Calculated properties

Q: What does WC give for delta-MoN [P63mc]?
A: The density of states within about 0.4 eV of the Fermi level is 0.392 states/eV per atom.

Q: What does DFT (r2SCAN) give for Te substituting for Mg (4-fold site) in Mg3BN3 [P63/mmc] (1 in 18)?
A: The computed widest gap near the Fermi level is 0.720 eV and the computed gap between filled and empty levels is 0.720 eV.

Task: estimate the hybrid DFT (HSE06) result for cubic In3GaBi4 [P-43m].
Answer: density of states within about 0.4 eV of the Fermi level 0.372 states/eV per atom

Q: What does DFT-PBEsol give for orthorhombic MgHg2S3 [Cmc21]?
A: The hole mass (harmonic mean over directions) is 0.300 m_e, the shear modulus (Hill average) is 16.11 GPa, the Young's modulus (Hill average) is 44.28 GPa, the Poisson's ratio (Hill average) is 0.374 and the longitudinal speed of sound in a polycrystal is 3.676 km/s.

Task: estimate the optB88-vdW result for a substitutional Ti impurity at the Pt site in hexagonal Pt2B [P63/mmc] (1 in 16) (remark: doubtful: it includes the strain energy of another functional's geometry).
Answer: substitution energy -1.43 eV

Q: What does DFT (r2SCAN) give for monoclinic W2Ga2Al7 [C2/m]?
A: The formation energy is -0.06 eV per atom.

Task: estimate the r2SCAN+rVV10 result for a substitutional Cd impurity at the Sn site in α-SnS [Pnma] (1 in 16).
Answer: substitution energy 0.22 eV

Task: estimate the DFT (r2SCAN) result for a substitutional Bi impurity at the Se site (site 2 of 3) in monoclinic SrPSe3 [P21/c] (1 in 24).
Answer: net spin moment of the cell 1 μB and largest spin moment on one atom 0.267 μB

Q: What does HISS give for a 2D form of tetragonal Ni5GaSe2 [I4/mmm] (2 layers)?
A: The density of states within about 0.2 eV of the Fermi level is 0.293 states/eV per atom.

Q: What does WC give for a neutral Ge vacancy (site 11 of 11) in SnGe11Si4 [P1] (32-atom cell, from the pure elements) (remark: doubtful: it includes the strain energy of another functional's geometry)?
A: The formation energy is 2.39 eV.

Q: What does hybrid DFT (HSE06) give for a substitutional P impurity at the Ge site (site 3 of 6) in orthorhombic SnSiGe2 [Pmm2] (1 in 16)?
A: The computed gap between filled and empty levels is 0.000 eV.

Task: estimate the hybrid DFT (HSE06) result for the (10-11) surface of MgBe2N2 [P-3m1] (6.8 Å film).
Answer: computed smallest direct gap 3.745 eV